Calculations on Pt2SnSb (P-6m2, no. 187) with DFT-r2SCAN yield an atomic volume of 20.5 Å³ per atom.
Calculations on the (001) surface of Sc3SiSb (P4/nmm) with DFT-r2SCAN yield a WF of 4.49 eV.
Calculations on Sr3In2Ge3O12 (Ia-3d) with r²SCAN+rVV10 yield a formation energy from the elements of -2.45 eV atom⁻¹.
Calculations on the (114) surface of Tm3TaPt12 (P4/mmm) with the study of adsorption in HSE06+D4 (starting from r²SCAN's structures) yield an adsorption energy ΔE_H calculated with HSE06+D4 of -1.15 eV, an adsorption energy ΔE_S calculated with HSE06+D4 of -2.61 eV and a HSE06-D4 adsorption energy of H relative to that of S of 1.46 eV.
With DFT-r2SCAN, we obtain for Ni3Pd (Pmma, no. 51) a shear modulus of 83 GPa and a modulus of elasticity of 218 GPa.
With r²SCAN+rVV10, we obtain for Na2SiTeSe2 (Cmc21, no. 36) a net magnetic moment μ of 0.00 Bohr magnetons per atom.
With r²SCAN+rVV10, we obtain for PrC12Br2 (C2/m) a formation energy from the elements of -0.37 eV atom⁻¹.
Calculations on CsNiV3O9 (P-6c2) with DFT-r2SCAN (remark: the magnetic order is undecided) yield a net magnetic moment μ of 0.14 Bohr magnetons per atom.
Calculations on 1T-nickel ditelluride with r²SCAN+rVV10 yield a net magnetic moment μ of 0.00 Bohr magnetons per atom.
With r²SCAN+rVV10, we obtain for K5PS (P63/mmc, no. 194) a net magnetic moment μ of 0.00 Bohr magnetons per atom.
With RPBE, we obtain for the MoFeSi2(100) surface (P21, no. 4) (slab: large) a RPBE ΔE_ads(*H) of -0.19 eV, a RPBE ΔE_ads(*N) of -0.19 eV and a hydrogen adsorption energy minus nitrogen adsorption energy calculated with the RPBE functional of 0.00 eV.
Calculations on AgSc15O16(SeO3)8 (P1) with DFT-r2SCAN yield a calculated band gap of 0.94 eV.
With r²SCAN+rVV10, we obtain for NaTaTe2 (P31m, no. 157) a formation energy from the elements of -0.62 eV atom⁻¹.
Calculations on Ni5GaTe2 (I4/mmm) with DFT-r2SCAN yield a density of 7.63 g/cm³, an energy relative to the most stable decomposition products of -43 meV atom⁻¹, an E_coh of 4.10 eV atom⁻¹ and a D(EF) of 0.34 per eV per atom.
With r²SCAN+rVV10, we obtain for MgHgSe2 (Pmn21, no. 31) a bulk modulus of 51 GPa.
With DFT-r2SCAN, we obtain for the BaLa2ZnO5(112) surface (I4/mcm, no. 140) a surface energy per unit area of 0.98 J m-2.